- OH/H-terminated Si0.5Ge0.5(100) (OH on Si and H on Ge of each dimer, alternating sides along the row), surface Si atom (bonded to O, Si and Ge, and to C of the adsorbate; 1.5 Å below the adsorbate-free surface's top heavy atom) beside reacted CO (inserted into a surface Ge-Si bond), coverage 0.82 per nm²: r²SCAN+rVV10 (remark: one random arrangement of the alloy; other products may be lower) bond length d(Si-O) 1.65 Å, d_Si-Si 2.35 Å, bond length d(Si-Ge) 2.39 Å, distance from surface Si to the bonded C atom of the adsorbate 1.94 Å